Calculated properties

| crystal | system | functional | remark | result |
|---|---|---|---|---|
| Cu(111) surface with adsorbed Cu(CH3C(O)CHC(CH2)O) | - | RPBE//rev-vdW-DF2 | the same calculation in rev-vdW-DF2 missed its lab check | formation energy relative to Cu(s), CH4(g), H2O(g) and H2(g) 8.21 eV |
| BNB(ads) on Mo(321) | - | r2SCAN+rVV10//rev-vdW-DF2 | the same calculation in rev-vdW-DF2 missed its lab check | reaction energy to form it from the gases BH3, NH3 and H2 -3.66 eV |
| W((CH3)3CN)(N(CH3)2)2 adsorbed on W(110) | - | optB88-vdW//rev-vdW-DF2 | the same calculation in rev-vdW-DF2 missed its lab check | formation energy relative to W(s), CH4(g), NH3(g) and H2(g) 3.02 eV |
| interstitial O in loosely packed, low-density amorphous InGaZnO4 (5.24 g/cm³) | Fermi level at the CBM, chemical potential set by ½O2, site forming a peroxide-type O–O dimer in the 0 charge state, with In neighbors at 2.15 and 2.43 Å from one atom and 2.15 and 2.23 Å from the other | hybrid DFT (HSE06) | a learned potential made the glass; not checked against measurements, and a related check on crystals missed; one site in one model | E_f (q = 0) 0.85 eV |
| oxygen interstitial (O_i) in amorphous In-Zn oxide with In:Zn = 1:5 | at a site where it rests at charge 0 as a peroxide ion, with O bonded to Zn at 1.99 Å, In at 2.21 Å, and O bonded to Zn at 2.03 Å, In at 2.20 Å, In at 2.47 Å, Fermi level at the conduction band minimum, against ½O2 | HISS | a learned potential made the glass; not checked against measurements, and a related check on crystals missed; one site in one model | E_f (q = 0) 0.53 eV; E_f (q = -2) -1.73 eV |
| oxygen vacancy near the a-Al2O3/a-InGa3Zn2O8 interface | with the Fermi level at the a-InGa3Zn2O8 VBM and O2 molecules as reference state, 3.1 Å into a-Al2O3 from interface 2, 3 aluminum neighbors | DFT (r2SCAN) | one site in one model; not checked against measurements | E_f (q = +1) 3.32 eV; E_f (q = 0) 6.06 eV |
| CHCHCHC(CH)CHC adsorbed on Ru(0001) with an O precoverage of 3.9 nm⁻² | A = 1.02 nm² | rev-vdW-DF2 | this method missed its lab check on clean surfaces; the layer rearranges into a higher form than its reference, and a lower one may exist | formation energy (reference species: CH4(g), H2(g)) 6.86 eV; adsorption energy relative to that on the clean surface (positive = destabilized) 1.01 eV |
| one extra H2O molecule (intact or dissociated into two OH groups) in amorphous In-Ga-Zn-O (In:Ga:Zn = 4:1:1) | at a site beside a void where it rests at charge 0 as two hydroxyls, with O bonded to In at 2.29 Å, In at 2.30 Å, In at 2.36 Å, and O bonded to In at 2.16 Å, In at 2.26 Å, In at 2.29 Å, Fermi level at the conduction band minimum, against water vapour | HISS | a learned potential made the glass; not checked against measurements, and a related check on crystals missed; without dispersion; one site in one model; includes a lasting rearrangement of the glass | E_f (q = 0) -1.55 eV |
| amorphous indium gallium oxide (1:1 In:Ga) with one O replaced by N | on a fourfold O site with Ga (1.82, 2.01 Å) and In (2.16, 2.20 Å) neighbors in the pristine host, Fermi energy at the conduction band edge, with respect to ½N2 and ½O2 | HISS | a learned potential made the glass; not checked against measurements, and a related check on crystals missed; one site in one model | E_f (q = +1) 4.93 eV |
| interstitial C near the interface of SiO2 on the polar faces of 4H-SiC | 6.1 Å into the 4H-SiC from interface 2, the C face, (000-1), of 4H-SiC against SiO2, bonded to 1 C + 2 Si at charge +2, bonded to 4 Si at charge -2, Fermi level at the VBM of 4H-SiC, against graphite | hybrid DFT (HSE06) | one site in one model; not checked against measurements | E_f (q = +1) 4.88 eV; E_f (q = 0) 6.40 eV |
| N_O in a-In2O3 | O site, pre-defect bonds to In of 2.09/2.10/2.17 Å, EF = EC, vs. ½N2 and ½O2 | DD-PBE0 | a learned potential made the glass; not checked against measurements, and a related check on crystals missed; a single hole may be bound too weakly; one site in one model | E_f (q = 0) 4.43 eV |
| amorphous gallium zinc oxide (1:5 Ga:Zn) with one O replaced by N | n-type limit (EF at the CBM), chemical potentials set by ½N2 and ½O2, original first shell of the O site: Ga at 1.87 Å, Zn at 2.02, 2.03 and 2.12 Å | DFT (r2SCAN) | a learned potential made the glass; not checked against measurements, and a related check on crystals missed; one site in one model | E_f (q = +1) 5.82 eV; E_f (q = -1) 3.92 eV |